Within DFT-PBE, orthorhombic HfZrTi2O8 [C222, no. 21] ((100) plane strained biaxially by +2%, remaining dimensions unchanged) (remark: doubtful) is found to have an average electron effective mass of 0.87 mₑ.
A 2D sheet of InGaSe2 was studied in PBE+SOC, where its average electron effective mass equals 0.16 mₑ.
rhombohedral GeSi2N4 [R3m, no. 160] (under 16 GPa pressure) was studied in GFN1-xTB (tight binding), where its average electron effective mass equals 0.65 mₑ.
Within DFT-PBE, Li2SnWS6 [R3] is found to have an average electron effective mass of 0.32 mₑ.
tetragonal Sr2TiSnO6 [I4/m, no. 87] (-3% equibiaxial strain in (100)) was studied in optB88-vdW (remark: doubtful), where its average electron effective mass equals 0.62 mₑ.
Within revTPSS, cubic perovskite CaSnO3 [Pm-3m] is found to have an average electron effective mass of 0.21 mₑ.
Within PBEsol+D3(BJ), trigonal Ga2AlAs3 [P3m1, no. 156] ((0001) plane strained biaxially by +2.4%, remaining dimensions unchanged) is found to have an average electron effective mass of 0.04 mₑ.
Within DFT-r2SCAN, cubic Sn3N4 [I-43d, no. 220] is found to have an average electron effective mass of 0.10 mₑ.
HfGeTi2O8 [Pmm2] (+2.25% shear strain between [010] and [001]) was studied in PBE+D3(BJ), where its average electron effective mass equals 0.56 mₑ.
Within GLLB-SC, monoclinic Zn2SO [Cm, no. 8] (strained +4.5% in shear between [001] and [100]) is found to have an average electron effective mass of 0.21 mₑ.
tetragonal GeSi7 [P-4m2, no. 115] (-3% equibiaxial strain in (001)) was studied in DFT-PBE (remark: doubtful: the gap is so narrow that the bands may be inverted), where its average electron effective mass equals 0.39 mₑ.
rhombohedral ScBiAl2O6 [R3, no. 146] (uniaxial [0001] strain of -1.6%) was studied in DFT-PBE, where its average electron effective mass equals 0.60 mₑ.